{"formula": "La6CuSe5", "sg": "C2/m", "case": "(010) surface, 12.7 Å film", "xc": "DFT-r2SCAN", "E_vac − E_F [eV]": 2.6}
{"formula": "rock-salt ScSe (110) surface", "case": "9.5 Å film", "xc": "HISS", "E_vac − E_F [eV]": 3.0}